compound  space group  case  functional  remark  activation energy for interstitial diffusion at equilibrium under W-rich conditions, referenced to the most stable site [eV]  activation energy for interstitial diffusion at equilibrium under N-rich conditions, referenced to the most stable site [eV]
cubic WN  Pm-3m, cubic  solute Sn atoms, chemical-potential range limited by precipitation of the pure elements or by vacancies forming spontaneously, without other compounds as competing phases  optB86b-vdW on r²SCAN geometries  not checked against measurements; this route is in doubt  5.70  6.78